Computed values

| crystal | symmetry | system | theory | calculated bandgap [eV] |
|---|---|---|---|---|
| (110)-oriented AgCu2Zn3 surface | P4/mmm, no. 123 | slab thickness = 8.0 Å | r2SCAN+SOC | 0.0 |
| Hf2Ag7Au | Amm2, no. 38 | - | r2SCAN+SOC | 0.0 |